DFT results

compound & system & theory & remark & E$_{rem}$, lowest value among the sites found, any ligands sourced from the surface [eV] \\
\hline
(111) surface of CoSi$_{2}$, terminated by a Si-Co-Si trilayer and initially bare, after adsorbing 24.6 O per square nanometre & removal of one surface atom as Co(g), 1.10 nm² cell & r2SCAN+rVV10 & not checked against measurements; a rebuilt layer, which a real surface needn't reach; an upper bound; the slab may be too thin & 5.07 \\
initially bare cubic TaN(100), after replacing 10.4 N per nm² by 2 O each & removal of one surface atom as TaO(g), 0.77 nm² cell & rev-vdW-DF2//r2SCAN+rVV10 & not checked against measurements; a rebuilt layer, which a real surface needn't reach; an upper bound; r2SCAN+rVV10's magnetism here may be an artefact; the slab may be too thin; the starting surface has a lower form & 8.09 \\
NH$_{2}$/NH$_{3}$-terminated AlN(0001) (3:1, one ligand on every top Al) after NH$_{2}$-to-Br exchange at 9.0 sites/nm² & removal of one surface atom as AlBr3(g), 1.00 nm² cell & HSE06//r2SCAN+rVV10 & not checked against measurements; a rebuilt layer, which a real surface needn't reach; an upper bound; the polar slab has an unscreened field & 0.65 \\
4H-SiC(000-1), with one H on each top C atom, after adsorbing 2.0 H per nm² & removal of one surface atom as CH4(g), 0.98 nm² cell & r2SCAN+rVV10 & not checked against measurements; a rebuilt layer, which a real surface needn't reach; an upper bound; on the hexagonally stacked one of this polytype's two terraces & 2.72 \\